Relaxed structures from a DFT study of CCCCC adsorbed on Al/Cu-terminated θ-CuAl2(101)

They can include metastable forms and reference structures, such as a clean host or a free molecule. Learned potentials proposed many of the starting structures, and made any amorphous part.

A slab (Al48C5Cu24), relaxed in rev-vdW-DF2 with the first 30 atoms held:
77
Lattice="12.0884 0 0 -3.0221 11.6434 0 0 0 22.5" pbc="T T F"
Al 3.979 2.763 6
Al 10.023 2.763 6
Al 0.957 6.644 6
Al 7.001 6.644 6
Al -2.065 10.525 6
Al 3.979 10.525 6
Cu 0 1.254 6.348
Cu 6.044 1.254 6.348
Cu 3.022 5.135 6.348
Cu 9.066 5.135 6.348
Cu 0 9.016 6.348
Cu 6.044 9.016 6.348
Al 0.957 3.626 6.696
Al 7.001 3.626 6.696
Al 3.979 7.507 6.696
Al 10.023 7.507 6.696
Al 0.957 11.388 6.696
Al 7.001 11.388 6.696
Al 2.065 1.235 7.896
Al 8.11 1.235 7.896
Al -0.957 5.116 7.896
Al 5.088 5.116 7.896
Al 2.065 8.997 7.896
Al 8.11 8.997 7.896
Cu 3.022 3.607 8.244
Cu 9.066 3.607 8.244
Cu 0 7.488 8.244
Cu 6.044 7.488 8.244
Cu 3.022 11.369 8.244
Cu 9.066 11.369 8.244
Al 5.086 2.068 8.617
Al 11.117 2.089 8.568
Al 2.013 5.964 8.594
Al 8.104 5.961 8.6
Al 5.059 9.827 8.601
Al -0.971 9.855 8.6
Al 3.977 7.434 9.748
Al 7.001 11.331 9.72
Al 0.954 3.583 9.767
Al 7.004 3.57 9.754
Al 10.008 7.482 9.758
Al 0.972 11.316 9.76
Cu 3.041 2.046 10.139
Cu 6.03 5.926 10.127
Cu 2.986 9.784 10.131
Cu 9.063 2.071 10.192
Cu -0.051 5.935 10.219
Cu 9.047 9.844 10.184
Al 1.079 0.461 10.456
Al 6.936 0.539 10.506
Al 4.022 4.371 10.512
Al 10.03 4.407 10.462
Al 0.926 8.249 10.541
Al 7.015 8.271 10.492
Al 11.19 1.913 11.548
Al 2.065 5.871 11.606
Al 5.01 9.682 11.643
Al 5.112 2.068 11.731
Al 8.065 5.942 11.664
Al -1.022 9.729 11.764
Cu 8.895 0.325 11.924
Cu 3.104 0.417 12.039
Cu 6.079 4.353 12.047
Cu 3.025 8.168 12.033
Cu 0.06 4.259 12.104
Cu 9.026 8.24 12.055
Al 1.774 2.53 12.324
Al 8.159 3.137 12.377
Al 4.734 6.449 12.355
Al -1.255 6.68 12.405
Al 1.684 10.257 12.351
Al 7.798 10.349 12.405
C 10.605 0.54 13.154
C -1.128 5.183 13.639
C 10.144 1.642 13.652
C 9.657 2.91 13.776
C 10.41 4.064 13.861

A slab (Al48C5Cu24), relaxed in rev-vdW-DF2 with the first 30 atoms held:
77
Lattice="12.0884 0 0 -3.0221 11.6434 0 0 0 22.5" pbc="T T F"
Al 3.979 2.763 6
Al 10.023 2.763 6
Al 0.957 6.644 6
Al 7.001 6.644 6
Al -2.065 10.525 6
Al 3.979 10.525 6
Cu 0 1.254 6.348
Cu 6.044 1.254 6.348
Cu 3.022 5.135 6.348
Cu 9.066 5.135 6.348
Cu 0 9.016 6.348
Cu 6.044 9.016 6.348
Al 0.957 3.626 6.696
Al 7.001 3.626 6.696
Al 3.979 7.507 6.696
Al 10.023 7.507 6.696
Al 0.957 11.388 6.696
Al 7.001 11.388 6.696
Al 2.065 1.235 7.896
Al 8.11 1.235 7.896
Al -0.957 5.116 7.896
Al 5.088 5.116 7.896
Al 2.065 8.997 7.896
Al 8.11 8.997 7.896
Cu 3.022 3.607 8.244
Cu 9.066 3.607 8.244
Cu 0 7.488 8.244
Cu 6.044 7.488 8.244
Cu 3.022 11.369 8.244
Cu 9.066 11.369 8.244
Al 5.035 2.083 8.593
Al 11.126 2.08 8.6
Al 8.082 5.947 8.6
Al 2.052 5.975 8.6
Al 5.087 9.83 8.617
Al -0.971 9.852 8.568
Al 6.999 3.553 9.748
Al 10.023 7.45 9.72
Al 0.942 3.602 9.757
Al 3.994 7.435 9.76
Al 0.955 11.345 9.767
Al 7.005 11.332 9.755
Cu 9.053 2.046 10.127
Cu 6.009 5.903 10.131
Cu 3.042 9.809 10.139
Cu 2.972 2.055 10.218
Cu -0.018 5.963 10.184
Cu 9.064 9.834 10.192
Al 0.964 0.527 10.461
Al 7.045 0.49 10.512
Al 3.948 4.368 10.541
Al 10.038 4.39 10.492
Al 1.08 8.223 10.457
Al 6.938 8.302 10.506
Al -0.896 9.677 11.546
Al 5.089 1.991 11.605
Al 8.033 5.802 11.643
Al 11.089 2.063 11.664
Al 5.114 9.831 11.731
Al 2.002 5.848 11.765
Cu 8.897 8.088 11.924
Cu 9.103 0.473 12.048
Cu 6.048 4.288 12.032
Cu 3.106 8.18 12.039
Cu 3.085 0.379 12.103
Cu -0.04 4.36 12.056
Al 1.777 10.293 12.323
Al 7.758 2.568 12.355
Al 1.77 2.804 12.403
Al 4.707 6.376 12.351
Al -1.264 6.471 12.404
Al 8.162 10.904 12.377
C -1.483 8.304 13.155
C 1.903 1.309 13.638
C -1.941 9.409 13.649
C -2.424 10.679 13.771
C 1.351 0.19 13.857

A slab (Al48C5Cu24), relaxed in rev-vdW-DF2 with the first 30 atoms held:
77
Lattice="12.0884 0 0 -3.0221 11.6434 0 0 0 22.5" pbc="T T F"
Al 3.979 2.763 6
Al 10.023 2.763 6
Al 0.957 6.644 6
Al 7.001 6.644 6
Al -2.065 10.525 6
Al 3.979 10.525 6
Cu 0 1.254 6.348
Cu 6.044 1.254 6.348
Cu 3.022 5.135 6.348
Cu 9.066 5.135 6.348
Cu 0 9.016 6.348
Cu 6.044 9.016 6.348
Al 0.957 3.626 6.696
Al 7.001 3.626 6.696
Al 3.979 7.507 6.696
Al 10.023 7.507 6.696
Al 0.957 11.388 6.696
Al 7.001 11.388 6.696
Al 2.065 1.235 7.896
Al 8.11 1.235 7.896
Al -0.957 5.116 7.896
Al 5.088 5.116 7.896
Al 2.065 8.997 7.896
Al 8.11 8.997 7.896
Cu 3.022 3.607 8.244
Cu 9.066 3.607 8.244
Cu 0 7.488 8.244
Cu 6.044 7.488 8.244
Cu 3.022 11.369 8.244
Cu 9.066 11.369 8.244
Al 5.055 2.072 8.566
Al 11.119 2.095 8.576
Al 2.057 5.966 8.601
Al 8.087 5.964 8.618
Al 5.073 9.839 8.598
Al -0.973 9.859 8.556
Al 6.971 3.56 9.703
Al 0.973 11.328 9.743
Al 7.004 11.361 9.694
Al 0.967 3.568 9.76
Al 3.987 7.448 9.759
Al 10.041 7.454 9.765
Cu 3.007 2.042 10.129
Cu 9.037 2.026 10.134
Cu 9.076 9.809 10.13
Cu -0.018 5.94 10.181
Cu 6.065 5.975 10.22
Cu 3.045 9.791 10.186
Al 6.978 8.359 10.431
Al 0.955 0.529 10.484
Al 6.989 0.477 10.536
Al 10.06 4.322 10.465
Al 3.978 4.364 10.481
Al 1.006 8.249 10.547
Al -0.932 9.841 11.558
Al 5.023 1.98 11.66
Al 11.075 1.965 11.695
Al 8.056 5.592 11.712
Al 2.005 5.834 11.685
Al 5.064 9.792 11.808
Cu 3.026 0.463 12.026
Cu 9.043 0.457 12.035
Cu 0.05 4.242 12.024
Cu 5.983 4.256 12.015
Cu 9.11 8.333 12.014
Cu 2.957 8.193 12.166
Al 7.839 10.535 12.243
Al 7.716 2.575 12.311
Al 4.664 6.343 12.294
Al 1.682 10.384 12.326
Al 1.701 2.523 12.366
Al -1.334 6.205 12.404
C 9.05 6.667 13.2
C 4.65 8.263 13.188
C 8.008 7.141 13.854
C 5.694 7.888 13.872
C 6.871 7.544 14.334

A slab (Al48C5Cu24), relaxed in rev-vdW-DF2 with the first 30 atoms held:
77
Lattice="12.0884 0 0 -3.0221 11.6434 0 0 0 22.5" pbc="T T F"
Al 3.979 2.763 6
Al 10.023 2.763 6
Al 0.957 6.644 6
Al 7.001 6.644 6
Al -2.065 10.525 6
Al 3.979 10.525 6
Cu 0 1.254 6.348
Cu 6.044 1.254 6.348
Cu 3.022 5.135 6.348
Cu 9.066 5.135 6.348
Cu 0 9.016 6.348
Cu 6.044 9.016 6.348
Al 0.957 3.626 6.696
Al 7.001 3.626 6.696
Al 3.979 7.507 6.696
Al 10.023 7.507 6.696
Al 0.957 11.388 6.696
Al 7.001 11.388 6.696
Al 2.065 1.235 7.896
Al 8.11 1.235 7.896
Al -0.957 5.116 7.896
Al 5.088 5.116 7.896
Al 2.065 8.997 7.896
Al 8.11 8.997 7.896
Cu 3.022 3.607 8.244
Cu 9.066 3.607 8.244
Cu 0 7.488 8.244
Cu 6.044 7.488 8.244
Cu 3.022 11.369 8.244
Cu 9.066 11.369 8.244
Al 5.081 2.087 8.599
Al 11.146 2.106 8.605
Al 2.059 5.957 8.597
Al 8.073 5.956 8.553
Al -0.977 9.83 8.611
Al 5.082 9.861 8.586
Al 3.987 7.487 9.734
Al 0.974 11.337 9.748
Al 7.028 11.341 9.746
Al 7.014 3.575 9.786
Al 10.01 7.414 9.777
Al 0.966 3.597 9.854
Cu 3.001 2.042 10.147
Cu 9.065 2.04 10.134
Cu 0.013 5.931 10.155
Cu 6.006 5.943 10.168
Cu 3.038 9.833 10.152
Cu 9.062 9.782 10.166
Al 1.047 8.328 10.415
Al 0.957 0.512 10.49
Al 7.014 0.517 10.49
Al 4.035 4.359 10.532
Al 10.084 4.375 10.501
Al 7 8.266 10.481
Al 8.104 5.816 11.504
Al 2.145 5.942 11.603
Al 5.042 1.98 11.659
Al 11.099 2.011 11.652
Al -1.018 9.806 11.724
Al 5.038 9.765 11.716
Cu 3.041 0.419 12.032
Cu 9.092 0.431 12.022
Cu 6.047 4.283 12.126
Cu 9.077 8.215 12.088
Cu 3.017 8.26 12.06
Cu 0.051 4.384 12.232
Al -0.604 7.156 12.24
Al 7.71 10.323 12.317
Al 1.652 2.475 12.384
Al 7.716 2.476 12.365
Al 4.863 6.773 12.36
Al 1.729 10.369 12.377
C 6.278 5.921 13.42
C 8.774 6.61 13.38
C -0.898 5.603 13.5
C 10.01 6.055 13.667
C 7.482 6.264 13.696

A slab (Al48C5Cu24), relaxed in rev-vdW-DF2 with the first 30 atoms held:
77
Lattice="12.0884 0 0 -3.0221 11.6434 0 0 0 22.5" pbc="T T F"
Al 3.979 2.763 6
Al 10.023 2.763 6
Al 0.957 6.644 6
Al 7.001 6.644 6
Al -2.065 10.525 6
Al 3.979 10.525 6
Cu 0 1.254 6.348
Cu 6.044 1.254 6.348
Cu 3.022 5.135 6.348
Cu 9.066 5.135 6.348
Cu 0 9.016 6.348
Cu 6.044 9.016 6.348
Al 0.957 3.626 6.696
Al 7.001 3.626 6.696
Al 3.979 7.507 6.696
Al 10.023 7.507 6.696
Al 0.957 11.388 6.696
Al 7.001 11.388 6.696
Al 2.065 1.235 7.896
Al 8.11 1.235 7.896
Al -0.957 5.116 7.896
Al 5.088 5.116 7.896
Al 2.065 8.997 7.896
Al 8.11 8.997 7.896
Cu 3.022 3.607 8.244
Cu 9.066 3.607 8.244
Cu 0 7.488 8.244
Cu 6.044 7.488 8.244
Cu 3.022 11.369 8.244
Cu 9.066 11.369 8.244
Al 5.064 2.083 8.577
Al 11.133 2.093 8.591
Al 2.048 5.964 8.606
Al 8.093 5.962 8.594
Al 5.055 9.834 8.606
Al -0.968 9.853 8.584
Al 0.968 3.579 9.748
Al 6.996 3.566 9.738
Al 6.999 11.325 9.71
Al 3.955 7.447 9.774
Al 10.033 7.456 9.78
Al 0.97 11.34 9.758
Cu 3.006 2.047 10.146
Cu 9.053 2.038 10.125
Cu 6.02 5.947 10.157
Cu -0.015 5.951 10.161
Cu 2.982 9.784 10.203
Cu 9.103 9.815 10.164
Al 7.026 8.316 10.435
Al 1.012 0.492 10.484
Al 7.013 0.472 10.524
Al 3.995 4.361 10.485
Al 10.055 4.375 10.457
Al 0.807 8.317 10.671
Al 5.067 1.992 11.632
Al 8.066 5.798 11.605
Al 2.027 5.889 11.627
Al 11.07 2.055 11.669
Al 5.111 9.791 11.737
Cu 9.081 0.443 12.009
Cu 0.04 4.295 12.021
Cu 6.056 4.294 12.023
Cu 9.033 8.086 12.039
Cu 3.046 0.496 12.053
Cu 2.985 8.234 12.188
Al -1.167 9.917 12.18
Al 7.718 2.53 12.33
Al 4.691 6.34 12.319
Al 8.199 11.016 12.253
Al 1.693 2.555 12.362
Al -1.399 6.284 12.369
Al 1.62 10.366 12.368
C 4.764 8.231 13.151
C 9.341 9.755 13.411
C 5.862 8.486 13.817
C 8.247 9.189 13.889
C 7.069 8.741 14.233
